Relaxed structures from a DFT study of the N vacancy at the threading edge (a-type) dislocation in GaN (P63mc)

They can include metastable forms and reference structures, such as a clean host or a free molecule. Learned potentials proposed many of the starting structures, and made any amorphous part.

The defect in the dipole's cell (Ga340N339, charge -1), relaxed in r2SCAN:
679
Lattice="27.1075 0 -0.0001 1.6682 27.6389 -0.0003 0 0 10.3674" pbc="T T T"
Ga 19.447 0.151 0.008
Ga 22.795 0.169 0.004
Ga 16.07 0.306 0.009
Ga 26.219 0.366 0.004
Ga 12.667 0.527 0.007
Ga 2.524 0.556 0.004
Ga 5.92 0.708 0.005
Ga 9.279 0.7 0.006
Ga 17.823 2.932 0.004
Ga 21.129 2.882 0.002
Ga 24.449 2.94 0.001
Ga 0.722 3.102 0.002
Ga 14.471 3.087 0.003
Ga 4.143 3.303 0.002
Ga 11.064 3.303 0.003
Ga 7.607 3.473 0.004
Ga 14.95 8.572 0
Ga 3.321 8.743 -0.001
Ga 13.768 17.24 -0.001
Ga 4.553 17.344 -0.001
Ga 7.637 17.41 0.001
Ga 10.721 17.373 0.002
Ga 15.414 19.972 0.004
Ga 2.939 20.058 0
Ga 12.328 20.106 0.005
Ga 6.063 20.155 0.002
Ga 9.202 20.17 0.003
Ga 17.314 22.619 0.005
Ga 14.074 22.795 0.004
Ga 4.385 22.85 0
Ga 7.619 22.913 0.002
Ga 10.846 22.894 0.003
Ga 22.778 24.973 0.014
Ga 19.34 25.122 0.017
Ga 26.294 25.268 0.004
Ga 15.918 25.399 0.007
Ga 2.591 25.462 0.002
Ga 5.943 25.599 0.003
Ga 9.255 25.64 0.004
Ga 12.566 25.57 0.005
Ga 20.647 22.141 0.101
N 18.033 8.443 1.948
N 21.158 8.385 1.947
N 24.29 8.418 1.946
N 27.399 8.545 1.946
N 14.943 8.586 1.948
N 3.327 8.763 1.939
N 11.927 8.802 1.939
N 6.151 9.168 1.892
N 9.11 9.192 1.889
N 19.639 11.198 1.935
N 22.701 11.175 1.933
N 16.608 11.339 1.939
N 25.748 11.281 1.936
N 1.643 11.49 1.937
N 13.618 11.549 1.939
N 4.577 11.796 1.924
N 10.685 11.828 1.924
N 7.629 11.932 1.92
N 21.178 13.94 1.914
N 24.195 14.013 1.922
N 18.174 14.085 1.927
N 27.182 14.224 1.932
N 15.198 14.31 1.937
N 3.045 14.484 1.933
N 12.221 14.529 1.936
N 6.09 14.638 1.933
N 9.175 14.652 1.934
N 22.668 16.722 1.897
N 19.716 16.797 1.904
N 25.623 16.939 1.917
N 16.772 17.067 1.93
N 1.495 17.196 1.933
N 13.775 17.261 1.939
N 4.543 17.357 1.939
N 7.634 17.42 1.941
N 10.725 17.386 1.942
N 23.887 19.602 1.901
N 18.544 19.78 1.931
N 26.923 19.891 1.932
N 15.452 19.975 1.947
N 2.922 20.062 1.943
N 12.34 20.11 1.95
N 6.057 20.156 1.947
N 9.203 20.172 1.949
N 24.982 22.502 1.939
N 28.245 22.7 1.95
N 19.45 0.139 1.978
N 22.799 0.149 1.975
N 16.06 0.296 1.974
N 26.221 0.331 1.967
N 2.524 0.521 1.967
N 12.664 0.5 1.972
N 5.918 0.687 1.973
N 9.276 0.681 1.975
N 17.823 2.917 1.969
N 21.131 2.869 1.967
N 24.45 2.917 1.966
N 0.724 3.071 1.966
N 14.466 3.067 1.969
N 4.143 3.269 1.971
N 11.061 3.273 1.973
N 7.605 3.464 1.985
N 19.519 5.625 1.959
N 22.768 5.619 1.959
N 16.259 5.712 1.962
N 26.042 5.694 1.96
N 2.264 5.857 1.964
N 12.948 5.879 1.966
N 5.684 6.129 1.976
N 9.536 6.155 1.977
N 20.626 22.35 2.009
N 17.329 22.602 1.966
N 4.381 22.837 1.954
N 14.078 22.783 1.96
N 7.617 22.903 1.957
N 10.846 22.885 1.959
N 22.799 24.972 1.992
N 19.309 25.16 1.981
N 26.299 25.232 1.968
N 2.592 25.43 1.962
N 15.908 25.375 1.97
N 5.941 25.576 1.964
N 9.253 25.622 1.966
N 12.562 25.551 1.967
Ga 22.384 18.559 2.498
Ga 19.997 18.659 2.5
Ga 19.468 1.994 2.597
Ga 22.792 2.004 2.595
Ga 16.113 2.135 2.597
Ga 26.171 2.165 2.596
Ga 12.724 2.338 2.6
Ga 2.472 2.356 2.599
Ga 5.903 2.542 2.602
Ga 9.305 2.538 2.603
Ga 21.14 4.713 2.594
Ga 17.87 4.761 2.594
Ga 24.418 4.761 2.593
Ga 0.635 4.904 2.594
Ga 14.564 4.903 2.595
Ga 4.03 5.101 2.6
Ga 11.182 5.11 2.6
Ga 7.603 5.325 2.638
Ga 19.577 7.468 2.592
Ga 22.733 7.461 2.592
Ga 25.886 7.533 2.593
Ga 16.439 7.552 2.594
Ga 1.898 7.678 2.595
Ga 13.343 7.702 2.596
Ga 4.924 7.889 2.596
Ga 10.336 7.913 2.595
Ga 21.164 10.223 2.587
Ga 18.084 10.284 2.59
Ga 24.253 10.255 2.588
Ga 15.046 10.431 2.591
Ga 27.313 10.385 2.59
Ga 3.214 10.602 2.589
Ga 12.054 10.643 2.589
Ga 6.134 10.96 2.589
Ga 9.135 10.979 2.589
Ga 19.64 13.029 2.579
Ga 22.702 13.003 2.578
Ga 25.742 13.115 2.582
Ga 16.626 13.182 2.584
Ga 1.635 13.331 2.586
Ga 13.644 13.395 2.588
Ga 4.605 13.608 2.59
Ga 10.67 13.639 2.591
Ga 7.636 13.73 2.591
Ga 21.171 15.756 2.554
Ga 24.19 15.84 2.568
Ga 18.182 15.927 2.569
Ga 27.182 16.06 2.582
Ga 15.22 16.159 2.585
Ga 3.06 16.311 2.588
Ga 12.221 16.358 2.591
Ga 6.103 16.456 2.592
Ga 9.173 16.47 2.593
Ga 25.501 18.749 2.571
Ga 16.939 18.907 2.578
Ga 1.42 19.028 2.583
Ga 13.861 19.095 2.589
Ga 4.513 19.185 2.589
Ga 7.635 19.247 2.592
Ga 10.758 19.215 2.592
Ga 18.945 21.606 2.566
Ga 26.702 21.711 2.585
Ga 15.662 21.805 2.586
Ga 2.797 21.889 2.588
Ga 12.439 21.942 2.592
Ga 6.015 21.986 2.591
Ga 9.228 22.004 2.592
Ga 20.969 24.116 2.586
Ga 24.622 24.306 2.596
Ga 17.555 24.423 2.59
Ga 28.052 24.52 2.59
Ga 14.197 24.614 2.593
Ga 4.3 24.667 2.591
Ga 7.607 24.739 2.593
Ga 10.893 24.721 2.594
Ga 22.782 26.857 2.597
Ga 19.387 26.992 2.592
Ga 26.218 27.064 2.595
Ga 15.988 27.207 2.598
Ga 2.527 27.259 2.595
Ga 5.919 27.417 2.595
Ga 12.606 27.392 2.597
Ga 9.264 27.467 2.597
Ga 7.638 8.45 2.719
Ga 23.702 21.308 2.689
N 22.675 18.459 4.449
N 16.447 7.547 4.54
N 19.58 7.467 4.54
N 22.733 7.461 4.54
N 25.881 7.531 4.538
N 1.882 7.669 4.534
N 13.363 7.689 4.535
N 4.893 7.865 4.525
N 10.373 7.885 4.524
N 7.641 8.158 4.512
N 21.164 10.21 4.53
N 24.258 10.242 4.53
N 18.079 10.267 4.532
N 15.039 10.409 4.533
N 27.324 10.364 4.531
N 3.227 10.581 4.528
N 12.045 10.62 4.529
N 6.152 10.915 4.507
N 9.122 10.937 4.506
N 19.632 13.007 4.518
N 22.707 12.984 4.517
N 25.766 13.086 4.521
N 16.607 13.153 4.525
N 1.66 13.303 4.526
N 13.624 13.367 4.53
N 4.626 13.582 4.522
N 10.654 13.613 4.523
N 7.638 13.707 4.519
N 21.17 15.732 4.491
N 24.237 15.79 4.5
N 18.148 15.883 4.507
N 27.214 16.029 4.52
N 15.196 16.127 4.529
N 3.083 16.288 4.527
N 12.203 16.335 4.531
N 6.112 16.439 4.529
N 9.168 16.453 4.53
N 19.743 18.589 4.471
N 25.595 18.73 4.497
N 16.852 18.885 4.52
N 1.458 19.013 4.527
N 13.826 19.078 4.535
N 4.528 19.175 4.535
N 7.635 19.239 4.538
N 10.745 19.205 4.538
N 23.536 21.359 4.532
N 18.881 21.591 4.541
N 26.684 21.718 4.54
N 15.647 21.806 4.549
N 2.797 21.895 4.544
N 12.434 21.945 4.549
N 6.015 21.992 4.546
N 9.226 22.008 4.548
N 19.468 2.024 4.563
N 22.798 2.033 4.561
N 16.11 2.171 4.561
N 26.175 2.2 4.557
N 2.473 2.391 4.561
N 12.721 2.372 4.564
N 5.904 2.566 4.571
N 9.302 2.561 4.572
N 21.142 4.729 4.553
N 17.872 4.778 4.554
N 24.419 4.78 4.552
N 0.632 4.928 4.553
N 14.569 4.925 4.555
N 4.027 5.128 4.562
N 11.186 5.135 4.564
N 7.604 5.336 4.597
N 20.987 24.234 4.568
N 24.624 24.338 4.563
N 17.549 24.464 4.564
N 28.051 24.546 4.554
N 14.192 24.638 4.558
N 4.3 24.689 4.554
N 10.89 24.738 4.556
N 7.606 24.756 4.555
N 22.789 26.898 4.574
N 19.383 27.05 4.565
N 26.223 27.104 4.56
N 15.982 27.246 4.564
N 2.53 27.295 4.558
N 5.921 27.444 4.561
N 12.6 27.42 4.564
N 9.263 27.489 4.563
Ga 22.691 16.677 5.148
Ga 24.013 19.613 5.133
Ga 19.448 0.168 5.192
Ga 22.799 0.178 5.189
Ga 16.057 0.33 5.195
Ga 26.219 0.365 5.188
Ga 12.665 0.529 5.191
Ga 2.524 0.554 5.188
Ga 5.919 0.707 5.188
Ga 9.279 0.7 5.189
Ga 17.822 2.938 5.187
Ga 21.131 2.887 5.186
Ga 24.451 2.942 5.185
Ga 0.722 3.102 5.185
Ga 14.467 3.094 5.187
Ga 4.143 3.302 5.186
Ga 11.063 3.304 5.186
Ga 7.606 3.473 5.188
Ga 19.521 5.634 5.182
Ga 22.767 5.629 5.182
Ga 16.264 5.721 5.181
Ga 26.037 5.706 5.18
Ga 2.257 5.87 5.176
Ga 12.957 5.889 5.177
Ga 5.687 6.154 5.173
Ga 9.536 6.183 5.173
Ga 18.035 8.437 5.182
Ga 21.158 8.383 5.181
Ga 24.289 8.414 5.181
Ga 27.396 8.533 5.182
Ga 14.949 8.572 5.183
Ga 3.321 8.743 5.182
Ga 11.938 8.78 5.182
Ga 6.186 9.113 5.163
Ga 9.083 9.137 5.161
Ga 19.636 11.189 5.178
Ga 22.702 11.167 5.177
Ga 16.601 11.322 5.18
Ga 25.757 11.263 5.179
Ga 1.654 11.468 5.179
Ga 13.611 11.527 5.18
Ga 4.599 11.768 5.177
Ga 10.668 11.8 5.177
Ga 7.632 11.908 5.176
Ga 21.174 13.936 5.168
Ga 24.209 13.987 5.172
Ga 18.162 14.066 5.173
Ga 27.2 14.198 5.174
Ga 15.186 14.286 5.177
Ga 3.065 14.461 5.179
Ga 12.208 14.507 5.182
Ga 6.1 14.622 5.181
Ga 9.171 14.636 5.182
Ga 19.699 16.77 5.15
Ga 25.643 16.917 5.166
Ga 16.761 17.046 5.174
Ga 1.512 17.177 5.177
Ga 13.766 17.242 5.183
Ga 4.554 17.345 5.182
Ga 7.637 17.411 5.184
Ga 10.72 17.374 5.185
Ga 18.434 19.776 5.178
Ga 26.965 19.884 5.17
Ga 15.417 19.969 5.183
Ga 2.936 20.058 5.18
Ga 12.33 20.105 5.186
Ga 6.062 20.154 5.184
Ga 9.203 20.17 5.186
Ga 24.929 22.498 5.158
Ga 17.319 22.626 5.197
Ga 28.23 22.711 5.175
Ga 4.378 22.849 5.183
Ga 14.084 22.794 5.188
Ga 7.618 22.913 5.185
Ga 10.85 22.894 5.187
Ga 22.787 25.013 5.206
Ga 19.299 25.22 5.215
Ga 26.288 25.265 5.189
Ga 15.913 25.403 5.193
Ga 2.588 25.459 5.186
Ga 5.941 25.598 5.186
Ga 9.255 25.639 5.188
Ga 12.566 25.569 5.189
Ga 21.25 19.241 5.349
Ga 20.415 22.537 5.301
N 0.724 3.071 7.149
N 19.52 5.626 7.143
N 22.768 5.619 7.142
N 16.259 5.712 7.146
N 26.042 5.693 7.144
N 2.264 5.856 7.148
N 18.033 8.444 7.131
N 21.158 8.385 7.13
N 24.29 8.417 7.13
N 27.4 8.542 7.13
N 14.943 8.586 7.131
N 3.328 8.761 7.122
N 11.926 8.801 7.122
N 6.152 9.167 7.075
N 9.11 9.192 7.073
N 19.64 11.199 7.118
N 22.701 11.176 7.117
N 16.608 11.338 7.123
N 25.75 11.275 7.12
N 1.646 11.485 7.12
N 13.617 11.547 7.123
N 4.579 11.794 7.108
N 10.684 11.827 7.108
N 7.629 11.931 7.103
N 21.178 13.948 7.1
N 24.203 13.998 7.105
N 18.171 14.082 7.11
N 27.189 14.212 7.114
N 15.195 14.305 7.12
N 3.049 14.48 7.117
N 12.22 14.527 7.119
N 6.091 14.637 7.117
N 9.174 14.651 7.118
N 22.691 16.692 7.073
N 19.708 16.792 7.08
N 25.647 16.919 7.102
N 16.761 17.063 7.115
N 1.507 17.193 7.118
N 13.768 17.26 7.124
N 4.549 17.357 7.122
N 7.635 17.42 7.125
N 10.722 17.386 7.126
N 21.258 19.525 7.139
N 24.076 19.569 7.052
N 18.391 19.801 7.104
N 26.997 19.898 7.114
N 15.39 19.986 7.124
N 2.95 20.066 7.123
N 12.317 20.114 7.131
N 6.065 20.158 7.13
N 9.199 20.174 7.132
N 20.497 22.433 7.124
N 25.012 22.509 7.104
N 17.297 22.616 7.14
N 28.26 22.707 7.128
N 4.387 22.84 7.136
N 14.065 22.79 7.141
N 7.617 22.905 7.14
N 10.841 22.888 7.141
N 2.595 25.433 7.145
N 5.942 25.579 7.147
N 9.252 25.624 7.15
N 19.45 0.142 7.161
N 22.799 0.149 7.159
N 16.056 0.305 7.159
N 26.221 0.332 7.151
N 2.524 0.523 7.151
N 12.661 0.504 7.155
N 5.918 0.688 7.157
N 9.275 0.683 7.158
N 17.823 2.918 7.153
N 21.131 2.87 7.15
N 24.45 2.918 7.15
N 14.465 3.07 7.153
N 4.143 3.269 7.154
N 11.06 3.275 7.157
N 7.605 3.465 7.169
N 12.947 5.88 7.15
N 5.684 6.129 7.16
N 9.536 6.155 7.16
N 22.798 24.97 7.179
N 19.297 25.186 7.176
N 26.301 25.233 7.152
N 15.902 25.382 7.153
N 12.559 25.554 7.151
Ga 21.172 15.765 7.748
Ga 19.469 1.995 7.782
Ga 22.792 2.004 7.78
Ga 16.112 2.14 7.784
Ga 26.171 2.166 7.78
Ga 12.723 2.341 7.785
Ga 2.472 2.357 7.782
Ga 5.903 2.542 7.786
Ga 9.305 2.539 7.787
Ga 21.14 4.714 7.778
Ga 17.87 4.762 7.778
Ga 24.418 4.761 7.777
Ga 0.635 4.904 7.778
Ga 14.564 4.905 7.779
Ga 4.03 5.101 7.784
Ga 11.182 5.11 7.784
Ga 7.603 5.326 7.822
Ga 19.577 7.468 7.776
Ga 22.733 7.461 7.776
Ga 25.886 7.532 7.777
Ga 16.439 7.553 7.778
Ga 1.898 7.677 7.779
Ga 13.343 7.702 7.78
Ga 4.925 7.888 7.78
Ga 10.336 7.913 7.779
Ga 21.164 10.223 7.772
Ga 18.085 10.284 7.774
Ga 24.252 10.254 7.773
Ga 15.046 10.43 7.776
Ga 27.315 10.381 7.775
Ga 3.216 10.599 7.773
Ga 12.053 10.642 7.773
Ga 6.135 10.959 7.773
Ga 9.135 10.978 7.773
Ga 19.642 13.03 7.764
Ga 22.701 13.003 7.763
Ga 25.749 13.106 7.769
Ga 16.624 13.179 7.77
Ga 1.641 13.324 7.77
Ga 13.641 13.392 7.772
Ga 4.608 13.606 7.774
Ga 10.669 13.637 7.775
Ga 7.637 13.728 7.775
Ga 24.215 15.813 7.761
Ga 18.171 15.914 7.762
Ga 27.203 16.043 7.765
Ga 15.21 16.151 7.77
Ga 3.07 16.307 7.772
Ga 12.216 16.354 7.776
Ga 6.106 16.454 7.776
Ga 9.172 16.468 7.777
Ga 22.67 18.484 7.753
Ga 19.745 18.617 7.754
Ga 25.62 18.729 7.767
Ga 16.843 18.909 7.773
Ga 1.467 19.027 7.771
Ga 13.824 19.095 7.777
Ga 4.529 19.184 7.774
Ga 7.636 19.246 7.776
Ga 10.746 19.214 7.777
Ga 23.811 21.246 7.849
Ga 18.887 21.591 7.777
Ga 26.731 21.714 7.767
Ga 15.64 21.809 7.774
Ga 2.808 21.891 7.769
Ga 12.431 21.944 7.775
Ga 6.019 21.988 7.773
Ga 9.226 22.005 7.775
Ga 20.966 24.122 7.827
Ga 24.628 24.298 7.784
Ga 17.546 24.428 7.781
Ga 28.056 24.523 7.774
Ga 14.193 24.618 7.778
Ga 4.302 24.67 7.775
Ga 7.607 24.74 7.777
Ga 10.891 24.723 7.778
Ga 22.782 26.857 7.785
Ga 19.383 27.005 7.795
Ga 26.219 27.065 7.779
Ga 15.985 27.212 7.784
Ga 2.528 27.261 7.779
Ga 5.919 27.418 7.779
Ga 12.604 27.395 7.781
Ga 9.264 27.469 7.78
Ga 7.638 8.449 7.902
N 19.467 2.014 9.748
N 22.796 2.028 9.745
N 16.115 2.156 9.748
N 26.175 2.201 9.741
N 2.474 2.392 9.745
N 12.722 2.37 9.749
N 21.142 4.726 9.737
N 17.872 4.774 9.738
N 24.418 4.779 9.736
N 0.631 4.928 9.736
N 14.571 4.92 9.739
N 4.026 5.129 9.746
N 11.187 5.134 9.748
N 16.447 7.545 9.723
N 19.58 7.465 9.724
N 22.732 7.46 9.724
N 25.881 7.531 9.722
N 1.881 7.67 9.718
N 13.364 7.688 9.719
N 4.893 7.865 9.709
N 10.374 7.884 9.708
N 7.641 8.158 9.696
N 21.164 10.21 9.714
N 24.257 10.243 9.714
N 18.08 10.267 9.715
N 15.04 10.409 9.717
N 27.321 10.367 9.715
N 3.227 10.581 9.713
N 12.045 10.619 9.713
N 6.152 10.915 9.691
N 9.122 10.936 9.69
N 19.634 13.008 9.701
N 22.707 12.986 9.7
N 25.759 13.093 9.707
N 16.61 13.155 9.71
N 1.659 13.303 9.711
N 13.625 13.366 9.714
N 4.626 13.581 9.706
N 10.654 13.612 9.707
N 7.638 13.707 9.703
N 21.171 15.738 9.675
N 24.212 15.811 9.691
N 18.164 15.891 9.696
N 27.213 16.025 9.704
N 15.196 16.122 9.712
N 3.082 16.287 9.711
N 12.203 16.333 9.716
N 6.112 16.438 9.713
N 9.168 16.452 9.714
N 22.641 18.498 9.669
N 19.757 18.587 9.673
N 25.6 18.724 9.702
N 16.838 18.875 9.717
N 1.463 19.011 9.715
N 13.821 19.077 9.724
N 4.53 19.175 9.72
N 7.636 19.239 9.723
N 10.743 19.204 9.724
N 23.681 21.344 9.668
N 18.787 21.587 9.726
N 26.728 21.722 9.724
N 15.618 21.808 9.735
N 2.811 21.895 9.727
N 12.424 21.945 9.733
N 6.019 21.992 9.73
N 9.224 22.008 9.732
N 24.64 24.335 9.749
N 17.543 24.459 9.749
N 28.059 24.549 9.739
N 14.19 24.639 9.743
N 4.303 24.691 9.738
N 10.889 24.739 9.74
N 7.607 24.756 9.739
N 26.225 27.106 9.744
N 15.983 27.244 9.748
N 2.531 27.297 9.742
N 5.922 27.445 9.745
N 12.6 27.421 9.748
N 9.263 27.49 9.746
N 5.904 2.566 9.755
N 9.302 2.562 9.756
N 7.604 5.336 9.78
N 21.014 24.099 9.791
N 22.787 26.877 9.76
N 19.396 27.003 9.762
Ga 21.249 19.764 10.079
Ga 6.186 9.113 10.347
Ga 9.084 9.136 10.345
Ga 21.175 13.944 10.349
Ga 19.723 16.804 10.349
Ga 24.013 19.613 10.343
Ga 24.981 22.503 10.344
Ga 19.521 5.632 10.366
Ga 22.766 5.628 10.365
Ga 16.265 5.718 10.365
Ga 26.036 5.706 10.363
Ga 2.256 5.87 10.36
Ga 12.958 5.886 10.36
Ga 5.687 6.154 10.357
Ga 9.536 6.182 10.357
Ga 18.035 8.437 10.365
Ga 21.157 8.383 10.364
Ga 24.288 8.414 10.364
Ga 27.394 8.534 10.366
Ga 11.938 8.779 10.366
Ga 19.636 11.191 10.361
Ga 22.702 11.17 10.36
Ga 16.603 11.324 10.364
Ga 25.754 11.268 10.363
Ga 1.654 11.468 10.363
Ga 13.611 11.525 10.364
Ga 4.599 11.768 10.361
Ga 10.669 11.799 10.361
Ga 7.632 11.908 10.36
Ga 24.2 14.002 10.357
Ga 18.167 14.075 10.357
Ga 27.199 14.197 10.36
Ga 15.187 14.284 10.362
Ga 3.065 14.46 10.363
Ga 12.208 14.507 10.366
Ga 6.1 14.622 10.365
Ga 9.171 14.636 10.366
Ga 22.658 16.725 10.351
Ga 25.639 16.91 10.352
Ga 16.766 17.039 10.358
Ga 1.51 17.175 10.361
Ga 18.435 19.775 10.356
Ga 26.97 19.887 10.357
Ga 28.253 22.715 10.362
